AlN, carbon-for-nitrogen substitution next to a hafnium-for-aluminum substitution, charge -1, spin 1/2, about Cs symmetry, nucleus: Al with 4 N at 1.85 to 1.90 Å, 5.32 Å from the atom with the most spin, mean of 2 alike
functional: DD-PBE0 on HSE06 geometries
remark: the isotropic part lacks core polarization
isotropic component of the aluminum-27 hyperfine interaction: 24.0 MHz
²⁷Al anisotropic hyperfine constant b (A∥ = a + 2b): 1.05 MHz

α-Al2O3 in R-3c, carbon-for-oxygen substitution next to an yttrium-for-aluminum substitution, charge -1, spin 1/2, about C1 symmetry, nucleus: Al with 5 O at 1.85 to 2.04 Å and 1 C at 1.91 Å, 1.91 Å from the atom with the most spin
functional: PBEsol on HSE06 geometries
remark: the isotropic part lacks core polarization
isotropic component of the aluminum-27 hyperfine interaction: -34.3 MHz
²⁷Al anisotropic hyperfine constant b (A∥ = a + 2b): 2.34 MHz

hexagonal BN, aluminum-for-boron substitution next to a beryllium-for-boron substitution, at the measured lattice, charge 0, spin 1/2, about C1 symmetry, nucleus: Al with 4 N at 1.75 to 2.03 Å, part of the defect, 1.79 Å from the atom with the most spin
functional: DD-PBE0 on HSE06 geometries
remark: the isotropic part lacks core polarization
isotropic component of the aluminum-27 hyperfine interaction: -35.5 MHz
²⁷Al anisotropic hyperfine constant b (A∥ = a + 2b): 4.94 MHz

ordered Hf0.5Zr0.5O2 in Pc, aluminum-for-zirconium substitution next to a tungsten-for-hafnium substitution, polar orthorhombic phase, Hf and Zr in alternate (001) planes, charge 0, spin 1/2, about C1 symmetry, nucleus: Al with 5 O at 1.81 to 2.06 Å, part of the defect, 3.86 Å from the atom with the most spin
functional: r²SCAN on HSE06 geometries
remark: the isotropic part lacks core polarization
isotropic component of the aluminum-27 hyperfine interaction: 0.31 MHz
²⁷Al anisotropic hyperfine constant b (A∥ = a + 2b): 0.33 MHz

baddeleyite (ZrO2), aluminum-for-zirconium substitution next to a fluorine interstitial defect, charge -1, spin 1/2, about C1 symmetry, nucleus: Al with 5 O at 1.83 to 2.14 Å, part of the defect, 3.62 Å from the atom with the most spin
functional: hybrid DFT (HSE06)
remark: this charge is never the stable one; the isotropic part lacks core polarization
isotropic component of the aluminum-27 hyperfine interaction: -0.22 MHz
²⁷Al anisotropic hyperfine constant b (A∥ = a + 2b): 0.31 MHz

β-Si3N4 in P63/m, Al on Si's site next to Ti on Si's site, charge 0, spin 1/2, about C1 symmetry, nucleus: Al with 4 N at 1.81 to 1.90 Å, part of the defect, 1.9 Å from the atom with the most spin
functional: DD-PBE0 on HSE06 geometries
remark: the isotropic part lacks core polarization
isotropic component of the aluminum-27 hyperfine interaction: -19.5 MHz
²⁷Al anisotropic hyperfine constant b (A∥ = a + 2b): 0.46 MHz

tetragonal ZrSiO4 in I4_1/amd, aluminum-for-silicon substitution next to a hydrogen interstitial defect, charge +1, spin 1/2, about C1 symmetry, nucleus: Al with 4 O at 1.68 to 1.81 Å, part of the defect, 1.81 Å from the atom with the most spin
functional: PBEsol on HSE06 geometries
remark: the isotropic part lacks core polarization
isotropic component of the aluminum-27 hyperfine interaction: -15.0 MHz
²⁷Al anisotropic hyperfine constant b (A∥ = a + 2b): 0.88 MHz

monoclinic Ga2O3, aluminum-for-gallium substitution next to a titanium-for-gallium substitution, charge 0, spin 1/2, on the Ga site with 6 O at a mean 2.00 Å and the Ga site with 6 O at a mean 2.00 Å, about C1 symmetry, nucleus: Al with 6 O at 1.87 to 2.00 Å, part of the defect, 3.04 Å from the atom with the most spin
functional: hybrid DFT (HSE06)
remark: rough, as it's sensitive to the k-mesh; the isotropic part lacks core polarization
isotropic component of the aluminum-27 hyperfine interaction: 23.7 MHz
²⁷Al anisotropic hyperfine constant b (A∥ = a + 2b): 1.04 MHz